Computed values

Task: estimate the r2SCAN+rVV10 result for C19H15NO3S (space group P-1).
Answer: occupation n_2p per N atom 3.5, occupied N 2p band center relative to the valence band maximum -6.49 eV, occupation n_3p per S atom 4.0 and occupied S 3p band center relative to the valence band maximum -2.59 eV